DFT results

At the PET-OMat-S (machine-learned potential) level, the neutral bismuth vacancy in Y$_{5}$Ni$_{2}$Bi (#69) (32-atom cell, from the pure elements) shows a formation energy E$_{f}$ of 2.8 eV.

According to MACE-MPA-0 (machine-learned potential), a neutral cobalt-on-aluminum antisite in Y$_{3}$CoAl$_{3}$Si$_{2}$ (#157) (27-atom cell, from the pure elements) has a formation energy E$_{f}$ of 0.9 eV.

At the PET-OMat-S (machine-learned potential) level, the neutral cobalt vacancy in FeCoNi$_{2}$ (#123) (32-atom cell, from the pure elements) shows a formation energy E$_{f}$ of 1.6 eV.

According to HSE06, a neutral fluorine interstitial defect in RbBeCl$_{3}$ (#36) (30-atom cell, from the pure elements) (remark: doubtful: it includes the strain energy of another functional's geometry) has a formation energy E$_{f}$ of -1.1 eV.

At the PET-MAD-S 1.6+D3(BJ) (machine-learned potential) level, a neutral phosphorus-on-nitrogen antisite (site 4 of 5) in InAl$_{5}$N$_{5}$P (#8) (36-atom cell, from the pure elements) shows a formation energy E$_{f}$ of 3.5 eV.

At the PBEsol level, the neutral sulfur vacancy (site 1 of 2) in Zn$_{7}$S$_{3}$Te$_{4}$ (#44) (28-atom cell, from the pure elements) (remark: doubtful: this method may have relaxed the cell to another structure than the given one) shows a formation energy E$_{f}$ of 3.5 eV.

According to PET-OMat-S (machine-learned potential), a neutral arsenic-on-phosphorus antisite (site 1 of 4) in In$_{5}$GaP$_{4}$As$_{2}$ (#156) (36-atom cell, from the pure elements) has a formation energy E$_{f}$ of 0.0 eV.

At the LDA level, a neutral Y interstitial in Y8CoIn3 (P63mc) (24-atom cell, from the pure elements) (remark: doubtful: it includes the strain energy of another functional's geometry) shows a formation energy E$_{f}$ of 2.2 eV.

At the SevenNet-0 (machine-learned potential) level, a neutral ruthenium-on-chromium antisite in CrRu$_{2}$Co (#123) (32-atom cell, from the pure elements) (remark: doubtful: it relaxed to a cell whose proportions differ from the given one's by over 8%) shows a formation energy E$_{f}$ of 0.4 eV.

According to r2SCAN+D4, a neutral Si vacancy in Cu3Si2 (R-3m) (35-atom cell, Si-rich) has a formation energy E$_{f}$ of 0.1 eV.

According to PBEsol, a neutral copper-on-zirconium antisite in Cu$_{2}$MnZrS$_{4}$ (#42) (32-atom cell, from the pure elements) has a formation energy E$_{f}$ of 3.6 eV.

At the LDA level, the neutral selenium self-interstitial in RbAg$_{3}$Se$_{2}$ (#12) (36-atom cell, from the pure elements) (remark: doubtful: it includes the strain energy of another functional's geometry) shows a formation energy E$_{f}$ of 0.6 eV.

At the AM05 level, the neutral tellurium vacancy (next to 3 Ba, 2 Ca and 1 Y) in Ba$_{2}$CaYTe$_{4}$ (#10) (32-atom cell, from the pure elements) (remark: doubtful: it includes the strain energy of another functional's geometry) shows a formation energy E$_{f}$ of 4.6 eV.

At the optB86b-vdW level, a neutral O interstitial in Al3PSb2 (Pm) (48-atom cell, from the pure elements) (remark: doubtful: it includes the strain energy of another functional's geometry) shows a formation energy E$_{f}$ of -2.7 eV.

At the MS-PBEl level, a neutral gallium-on-yttrium antisite in YGa$_{5}$Al (#123) (28-atom cell, from the pure elements) (remark: doubtful: it includes the strain energy of another functional's geometry) shows a formation energy E$_{f}$ of 2.4 eV.

According to r2SCAN+rVV10, the neutral copper vacancy (12-fold site) in MgCu$_{5}$ (#191) (36-atom cell, Cu-rich) has a formation energy E$_{f}$ of 1.1 eV.

According to r2SCAN+rVV10, the neutral aluminum self-interstitial in CoAl$_{2}$ (#123) (24-atom cell, Al-rich) has a formation energy E$_{f}$ of 1.2 eV.

According to PET-OMat-S (machine-learned potential), the neutral nickel vacancy (site 1 of 4) in NbPt$_{3}$Ni$_{8}$ (#156) (36-atom cell, from the pure elements) has a formation energy E$_{f}$ of 1.1 eV.

According to r2SCAN+SOC, a neutral Ru vacancy in NbRu2Cu (P4/mmm) (32-atom cell, from the pure elements) has a formation energy E$_{f}$ of 1.5 eV.

At the PBEsol level, a neutral Mg vacancy in Mg3Ag3Sn (P63/m) (28-atom cell, from the pure elements) shows a formation energy E$_{f}$ of 0.9 eV.

According to r2SCAN+D3(BJ)-ATM, a neutral H interstitial in Hf2S3Se (P21/m) (24-atom cell, from the pure elements) has a formation energy E$_{f}$ of 1.0 eV.

According to PBEsol, the neutral magnesium self-interstitial in MgPd$_{5}$Bi (#123) (28-atom cell, from the pure elements) has a formation energy E$_{f}$ of -1.6 eV.

According to MACE-MPA-0 (machine-learned potential), the neutral niobium self-interstitial in NbAgIn$_{2}$ (#123) (32-atom cell, from the pure elements) has a formation energy E$_{f}$ of 4.0 eV.

According to PBEsol, the neutral germanium vacancy in La$_{2}$AlGe$_{2}$ (#127) (30-atom cell, from the pure elements) has a formation energy E$_{f}$ of 1.9 eV.